First-principles data

At the HSE03 level, the (11-20) surface of rhombohedral Ni2CuAl2 in R3m (5.3 Å film) shows a work function Φ of 4.27 eV.

At the LDA level, the (11-20) surface of Mg3N2 in R-3c (10.8 Å film) shows an ionization energy of 2.76 eV.

According to HSE06, tetragonal Mg2Rh in I4/mmm (remark: doubtful: it includes the strain energy of another functional's geometry) has an E_f of -0.55 eV/atom.

According to PET-OMAD-S (machine-learned potential), the (100) surface of tetragonal ordered Hf0.8Ti0.2N in I4/m (3.5 Å film) has a surface energy of 2.08 J/m².